DFT results

formula, space group, system, theory, remark, result
HfO2, Pca21, "Y on Hf's site, charge 0, spin 1/2, about C1 symmetry, nucleus: Hf with 7 O at 2.09 to 2.21 Å, 2.13 Å from the atom with the most spin", PBEsol on HSE06 geometries, "a lower, rearranged state exists; the defect's images may have set the spin's place; the electron may be partly the host's own", Voronoi spin population of the atom -0.006 electrons
low quartz (SiO2), -, "nearest-neighbor S_O–V_O pair, charge +1, spin 1/2, about C1 symmetry, nucleus: Si with 3 O at 1.61 to 1.62 Å and 1 S at 2.10 Å, 3.45 Å from the atom with the most spin", hybrid DFT (HSE06), this charge is never the stable one, Voronoi spin population of the atom 0.018 electrons; net s-electron spin within the atom's projector augmented-wave sphere 0.003 electrons; spin-up minus spin-down p occupation in the atom's PAW sphere 0.005 electrons; atomic d spin population ρd (PAW sphere) 0.002 electrons
zinc-blende SiC, -, "Ag_Si center, 3C polytype, charge -2, spin 1/2, about C3v symmetry, nucleus: Si with 4 C at 1.84 to 1.91 Å, 1.84 Å from the atom with the most spin, mean of 3 alike", PBEsol on HSE06 geometries, a mean over unlike nuclei or directions, Voronoi spin population of the atom 0.010 electrons
diamond-cubic Ge, Fd-3m, "nearest-neighbor B_Ge–S_Ge pair, at the measured lattice, charge 0, spin 1/2, about Cs symmetry, nucleus: Ge with 4 Ge at 2.44 to 2.45 Å, 6.1 Å from the atom with the most spin", DD-PBE0 on HSE06 geometries, -, Voronoi spin population of the atom 0.025 electrons
diamond cubic Si, -, "nearest-neighbor Au_Si–Cr_i pair, charge +1, spin 1, about C3v symmetry, nucleus: Si with 3 Si at 2.35 to 2.40 Å, 1 Au at 2.49 Å and 1 Cr at 2.72 Å, 2.72 Å from the atom with the most spin, mean of 3 alike", PBEsol on HSE06 geometries, may be spin-contaminated, Voronoi spin population of the atom -0.071 electrons
ordered Hf0.5Zr0.5O2, Pc, "nearest-neighbor F_O–Y_Zr pair, polar orthorhombic phase, Hf and Zr in alternate (001) planes, charge +1, spin 1/2, on the O site with 1 Hf and 2 Zr at a mean 2.11 Å, about C1 symmetry, nucleus: Hf with 7 O at 2.09 to 2.24 Å, 2.12 Å from the atom with the most spin", r2SCAN on HSE06 geometries, "a lower, rearranged state exists", Voronoi spin population of the atom -0.011 electrons
monoclinic ZrO2, -, "Mo_Zr center, charge 0, spin 1, about C1 symmetry, nucleus: Zr with 7 O at 2.06 to 2.26 Å, 3.45 Å from the atom with the most spin", DD-PBE0 on HSE06 geometries, -, Voronoi spin population of the atom 0.004 electrons